When Na2LiMnBr6 (space group #1) is calculated with r²SCAN+U+rVV10 shifted to the HSE06 gap, the index of refraction at 21° to the b-axis for a wavelength of 589 nm is 1.38, the refractive index at 589 nm at 51° to the c axis is 1.79 and the index of refraction at 42° to the a-axis for a wavelength of 589 nm is 2.30.